ZnSbF5 (#14) by r2SCAN shifted to the HSE06 gap -> static refractive index n(0) 1.65, optical permittivity ε_opt 2.71, refractive index at 589 nm 1.67, long-wavelength birefringence 0.050, birefringence value (Δn) at λ = 589 nm 0.054, Abbe number 39
rubidium palladium fluoride Rb2PdF6 (#225) by r²SCAN -> shear modulus 9.6 GPa, E 24.8 GPa, Poisson ratio (ν) 0.29, D_calc 4.18 g/cm^3, bulk modulus (K) 20.0 GPa, universal anisotropy 0.00
Cs3EuSb2O6 (#164) by r²SCAN -> magnitude of e²qQ/h at the O site 5.16 MHz, position of the highest-frequency peak in the oxygen NQR spectrum 1.55 MHz
LiEuCu2F8 (I422) by r²SCAN -> ΔH_f -2.7 eV per atom
silver chromium telluride AgCrTe4 (#10) by r2SCAN+rVV10 -> main component V_zz of the EFG tensor at Ag 7.93 ×10²¹ V/m², (V_xx − V_yy)/V_zz at the Ag site 0.25, main component V_zz of the EFG tensor at Cr -1.25 ×10²¹ V/m², (V_xx − V_yy)/V_zz at the Cr site 0.80, magnitude of e²qQ/h at the Cr site 4.53 MHz, position of the highest-frequency peak in the chromium NQR spectrum 2.50 MHz
WMo2Te2S4 (#156) by r2SCAN+rVV10 -> main component V_zz of the EFG tensor at W -19.6 ×10²¹ V/m², (V_xx − V_yy)/V_zz at the W site 0.00
L21 SmAu2In by r²SCAN -> L* 88, CIE 1976 a* coordinate -3, b* coordinate in CIELAB colour space 22, CIELAB chroma 23
tantalum gallium nitride Ta4Ga2N (#55) by r²SCAN -> main component V_zz of the EFG tensor at Ga -8.72 ×10²¹ V/m², (V_xx − V_yy)/V_zz at the Ga site 0.64, magnitude of e²qQ/h at the Ga site 36.0 MHz, position of the highest-frequency peak in the gallium NQR spectrum 19.2 MHz, main component V_zz of the EFG tensor at N 0.44 ×10²¹ V/m², (V_xx − V_yy)/V_zz at the N site 0.98